Calculated properties

(101)-oriented alpha-cristobalite SiO$_2$ with 4.9 Q3 Si-OH surface sites per nm², band of the Si-O stretch of OH bonded to Hf and Si (one mode per cell) at the reacting site before the step O-Hf(OMe)3* + H2O → O-Hf(OH)(OMe)2* + MeOH (earlier: Hf(OMe)4 monomer binds at O-H and loses OMe as MeOH), cell area 1.6 nm²
functional: rev-vdW-DF2
remark: such values missed their lab check in r2SCAN+rVV10
vibrational frequency in the harmonic approximation: 821 cm⁻¹